DFT results

formula & system & method & remark & result \\
\hline
cluster of 6 Mo atoms on the bare monoclinic ZrO₂(1̄11) surface & lowest-energy isomer identified, without surface reaction & HSE06+D3(BJ)//r²SCAN+rVV10 & the same calculation in r2SCAN+rVV10 missed its lab check & binding energy per atom against free atoms (positive if bound) 3.59 eV; energy to split into adsorbed clusters of 4 and 2 atoms 2.65 eV \\
Nb_4 on single-layer WS₂ & lowest-energy isomer identified, without surface reaction & HSE06+D3(BJ)//r²SCAN+rVV10 & the same calculation in r2SCAN+rVV10 missed its lab check & binding energy per atom against free atoms (positive if bound) 4.15 eV; energy to split into adsorbed clusters of 2 and 2 atoms 3.48 eV \\